| Formula | Symmetry | Case | Method | Result |
|---|---|---|---|---|
| SbTeO | I4/mmm, #139 | - | hybrid DFT (HSE06) | volume 21.8 Å³/atom |
| MgCO3 | P321, #150 | +2% strain applied along the [0001] axis | GW (G₀W₀@r2SCAN) | computed smallest direct gap 8.626 eV |